DFT results

L12 Ag$_3$Mg was studied in GGA-PBEsol, where its ρ(300 K) equals 3 μΩ·cm.
PbAlGeH in No. 156 was studied in GGA-PBEsol, where its ΔE$_f$ equals 0.1 eV atom⁻¹.